Mo3S4Se2 (No. 8) by LDA → calculated smallest direct gap 1.282 eV
Li4NH (No. 88), (001) surface plane, 12.3-Å-thick slab by LDA → calculated smallest direct gap 1.222 eV